1. hydroxylated monoclinic HfO2(-111), with 2.3 terminal OH, 2.3 bridging OH and 2.3 H2O per nm², one impact of a neutral 50 eV Ar atom, incident along the normal, on a line that passes 1.16 Å from H 0.2 Å above the top and 1.18 Å from O 0.3 Å below the top, slab at 0 K, depths below the host's highest atom, negative above it: r2SCAN molecular dynamics (remark: the total energy wasn't well conserved; one trajectory, not a mean) slab kinetic energy at 28 fs 10.53 eV, slab kinetic energy at 34.3 fs 8.88 eV, slab kinetic energy at 43.5 fs 17.15 eV, slab kinetic energy at 68.4 fs 19.18 eV, slab kinetic energy at 108.6 fs 12.50 eV, slab kinetic energy at 137.6 fs 16.68 eV
2. the aqueous oxidation of the Ge-Ge bond of GeH3-GeH3 (a cluster model of germanium) by H2O2, 3 further explicit waters, etchant at 1 mol/L, one-step oxidation: PBE0-D3(BJ)/SMD//B3LYP-D4 (remark: this method missed its lab check; another saddle is lower in this method; ωB97M-V's barriers for Ge and SiGe are far above those from measured etch rates) decadic logarithm of the Eyring–Polanyi rate per bond in s⁻¹ at 25 °C with etchant at 1 mol dm⁻³ -15.6
3. α-quartz SiO2, Ga–Na defect pair (Ga_Si–Na_i), charge +1, spin 1/2, about C1 symmetry, nucleus: Si with 4 O at 1.59 to 1.70 Å, 1.7 Å from the atom with the most spin: DD-PBE0 on HSE06 geometries (remark: HSE06, which gave the structure, may spread the hole too far) site spin magnetisation (Voronoi-cell integration) -0.009 electrons
4. rhombohedral ZnInGaO4 [R3m, rhombohedral], substitutional Gd on the Ga site (Gd_Ga), ordered supercell, charge state 0, 1E+20 defects/cc, isotropic average: r2SCAN + T-matrix and Boltzmann transport (remark: this method missed its lab check; the real, disordered material conducts heat much less well) κph at T = 200 K 30.6 W/m·K, κph at T = 400 K 14.1 W/m·K, κph at T = 600 K 9.20 W/m·K
5. ordered Hf0.5Zr0.5O2 [Pc, monoclinic], substitutional Sb on the Hf site (Sb_Hf), polar orthorhombic phase, Hf and Zr in alternate (001) planes, charge 0, spin 1/2, about C1 symmetry, nucleus: O with 1 Sb at 2.04 Å, 1 Hf at 2.13 Å and 1 Zr at 2.17 Å, 2.04 Å from the atom with the most spin: HSE06 (remark: this charge is never the stable one) principal component of A(¹⁷O) with the smallest absolute value -65.4 MHz, principal component of A(¹⁷O) with the second-largest magnitude -65.7 MHz, ¹⁷O A-tensor eigenvalue of largest magnitude -130 MHz, core spin-polarisation contribution to A_iso(¹⁷O) 17.1 MHz
6. the transition state of the gas-phase protolysis SiH2I2 + CH3SH → SiH2ISCH3 + HI, singlet path: ωB97X-D3(BJ) length of the breaking Si–I bond 3.05 Å, bond order (Mayer) of the Si–I bond undergoing cleavage 0.45, length of the breaking H–S bond 1.43 Å, bond order (Mayer) of the H–S bond undergoing cleavage 0.72, d(Si–S) of the forming bond 2.22 Å, forming-bond Si-S Mayer BO 0.87
7. amorphous-phase GeS2, one Cl2 molecule: rev-vdW-DF2 on r2SCAN+rVV10 geometries (remark: not checked against measurements; a learned potential made the glass; for the intact gas, which may also react with the glass) solution energy E_sol at the lowest-energy site (gas-phase reference, negative = bound, median over 5 simulation cells) -0.58 eV
8. a-InGaZnO (In:Ga:Zn = 5:1:3), O atom (bonded to 2 In and 2 Zn; 3.34 Å from the defect) at an O vacancy holding two H (charge 0; as two H on metals; the missing O was bonded to 2 In and 2 Zn; nearest metals In at 2.1 Å, Zn at 2.3 Å, In at 2.4 Å, Zn at 2.6 Å and Zn at 3.7 Å): r²SCAN (remark: such values missed their lab check; a learned potential made the glass) ¹⁷O quadrupolar coupling constant C_Q 2.62 MHz, EFG asymmetry parameter η 0.35